DFT results

With r2SCAN, we obtain for Ga2TiO2 in P2/c, no. 13 an enthalpy of formation of -1.93 eV/atom.

With r²SCAN+U, we obtain for Co3AuO6 in C2/m a theoretical density of 7.32 g/cm3 and a decomposition energy ΔEd (compound minus competing phases) of 125 meV/atom.

With r²SCAN+rVV10, we obtain for the (110) facet of Tl2Sn2S3 in C2/c, no. 15 an ionisation energy of 4.58 eV.

Calculations on Ti3VRu4Os4Ge4 in P-43m, no. 215 with PBEsol yield an enthalpy of formation of -0.47 eV/atom.

Calculations on zirconyl oxalate in C2/c, no. 15 with r²SCAN+rVV10 yield a net spin moment of 0.00 Bohr magnetons per atom.

Calculations on CoMnBO5 in P2_1/c, no. 14 with r2SCAN yield a largest atomic magnetic moment of 2.40 μ_B, a magnetisation μ0M of 0.00 T and an energy change from FM to the most stable non-FM ordering of -20 meV per magnetic atom.

Calculations on Sc4C3 in I4/mmm, no. 139 with r2SCAN yield a V/N of 14.7 A^3/atom.

With r²SCAN+rVV10, we obtain for TiSiOF6 in P-1, no. 2 a calculated energy band gap of 3.74 eV.